Calculated properties

With r2SCAN, we obtain for wz-Al₀.₆₇Sc₀.₃₃N with a cation-site Y concentration of 8.33% ((0001) film at -2% biaxial strain, one quasi-random Al28Sc16Y4N48 cell) (remark: not checked against measurements) an a of 3.262 angstrom and a unit-cell dimension along the c axis of 5.165 angstrom.
Calculations on the reaction Sn-O + HF → Sn-F + H-O of one molecule with one Sn-O bond in amorphous SnO₂ network (at one 2.05 Å bond picked as typical, with the attacked Sn bonded to 6 O, and the leaving O to 3 Sn at angles of 102° and 130° to the bond, in the product) with r2SCAN+rVV10 (remark: a learned potential made the glass; other bonds change too; the molecule falls apart with no barrier; the attacked bond doesn't fully break) yield a r(Sn_attacked–O_leaving) of 2.51 angstrom, a distance of the molecule's fluorine atom from the attacked tin atom of 2.15 angstrom, a F(molecule)–H(transferred) distance of 1.81 angstrom and an O···H distance (leaving atom to transferred atom) of 0.98 angstrom.
With ωB97X-D3(BJ), we obtain for the gas-phase reaction Zr(N(CH3)2)4 + Si(NH2)4 → Zr(NHSi(NH2)3)(N(CH3)2)3 + HN(CH3)2 (second reactant: a molecular model of an amino group; surface modeled: silicon nitride) a d(H–N) of the new bond in the second product of 1.01 angstrom and a second-product Mayer bond order for the newly created H–N bond of 0.98.
Calculations on the reaction CCH2CHCCCH2CHC* + O* → CCHCH2CCCHCHC* + OH* on Ir(111) with r2SCAN+rVV10//rev-vdW-DF2 (remark: not checked against measurements) yield a reaction energy E_rxn, non-interacting separate adsorbates of 0.09 eV.
Calculations on a vacancy on O's site in MgO (magnesia) (neutral) with r2SCAN + T-matrix and Boltzmann transport (remark: this method missed its lab check; the change in the bonds probably reaches beyond the atoms calculated; a lower structure may have been missed; this charge state may not be the stable one) yield a κL at 300 K with 1 × 10¹⁷ defects/cm³ of 53.8 W/mK, a lattice component of the thermal conductivity at 300 K with 1 × 10¹⁸ defects per cm³ of 53.7 W/mK, a κ_lat(300 K) at a defect concentration of 1×10¹⁹ cm⁻³ of 53.4 W/mK, a lattice thermal conductivity (LTC) with 1 × 10^20 defects/cm^3 at T = 300 K of 50.0 W/mK and a lattice part of the thermal conductivity at 300 K with 1 × 10²¹ defects per cm³ of 34.8 W/mK.
Calculations on substitutional Tl (Tl_Si) in Si (silicon) (charge -1, no free-carrier scattering, 1e20 defects/cm³) with HSE06 (partly with r2SCAN force constants) + T-matrix and Boltzmann transport (remark: the same calculation in r2SCAN missed its lab check on dopants that give free carriers) yield an average inverse phonon lifetime due to defects at 1 THz of 2.1 ns⁻¹, an average inverse phonon lifetime due to defects at 1.5 THz of 58 ns⁻¹, an average inverse phonon lifetime due to defects at 2 THz of 530 ns⁻¹, an average inverse phonon lifetime due to defects at 3 THz of 36 ns⁻¹, an average inverse phonon lifetime due to defects at 4 THz of 82 ns⁻¹ and an average inverse phonon lifetime due to defects at 6 THz of 100 ns⁻¹.
With PBE0-D3(BJ)//ωB97X-D3(BJ), we obtain for the gas-phase dissociative electron attachment e⁻ + Si(OMe) → Si⁻ + OCH3 (remark: not checked against measurements) a thermochemical reaction threshold ΔE(0 K) of 2.93 eV.
Calculations on the reaction WF6 → WF5* + F* at a full inhibitor layer of acetic acid (bound by AcOH + OH* → C2H3O2* + H2O; 5.4 per nm²), less one molecule per cell, on a-Al₂O₃ (7.2 OH/nm²) (1.11 nm² cell, gas at 10 Pa) with transition-state theory on r2SCAN+rVV10 (remark: not checked against measurements; a higher saddle may lie on the way; a product has no bond to the surface, and might desorb; a surface atom is drawn up, over an unknown barrier; from a constrained structure, not a true saddle; one patch of a glass that a learned potential made; the reference layer relaxed to a lower form; the slab has a lower form; the top may be a constrained point on the way into the layer; with estimated vibrations) yield a lg(r_net / s⁻¹) per site, competing pathways excluded, T = 250 °C of -20.1, a lg(r_net / s⁻¹) per site, competing pathways excluded, T = 400 °C of -15.7 and a lg(r_net / s⁻¹) per site, competing pathways excluded, T = 550 °C of -13.2.
Calculations on Br in place of one Si atom 2.5 Å below the Ni/Si-terminated NiSi(111) surface (axes b < a < c) with BEEF-vdW on rescaled rev-vdW-DF2 geometries (remark: the same calculation in rev-vdW-DF2 missed its lab check on pure metals) yield a Br_Si defect formation energy with chemical potentials fixed by gas-phase HBr minus ½ H₂ for Br and the elemental solid for Si of 3.24 eV and a ΔE_seg (this site minus the equivalent site at 4.9 Å depth) of -0.03 eV.
With r2SCAN, we obtain for Si on Hf's site next to Si on Hf's site in HfO2 (Pca21) (charge 0, C1 symmetry, local vibrational mode: the 2nd highest of 2 found about its light atoms, mostly of atoms other than the defect's Si and Si) (remark: its lab check passed, but had no case like this; less sure, as it changed much in a smaller cell; may lie within the host's longitudinal optical band) a harmonic frequency shift Δω of the defect with a ³⁰Si–³⁰Si pair relative to ²⁸Si–²⁸Si of -0.6 cm-1.
With r2SCAN+rVV10, we obtain for GaN with dual cation substitution by Mg (4.17%) and Ti (4.17%) in the layered-hexagonal (h-BN-type) phase, layers held planar (stress-free, one quasi-random Ga44Mg2Ti2N48 cell) a volume/cation of 22.22 Å3 and a unit-cell c/a ratio of 1.405.
With harmonic transition-state theory on RPBE//rev-vdW-DF2, we obtain for Ta(NH₂)F₃* + HF* formation from Ta(NH₂)(HF)F₃* on the (10-11) plane of ε-TaN with a terminating N layer (remark: freeing the products takes more than this barrier; a reactant or product has no intact minimum) a log₁₀ of the forward rate constant kf (s⁻¹) at 200 °C of 13.0, a log₁₀ of the forward rate constant kf (s⁻¹) at 300 °C of 13.1 and a log₁₀ of the forward rate constant kf (s⁻¹) at 400 °C of 13.0.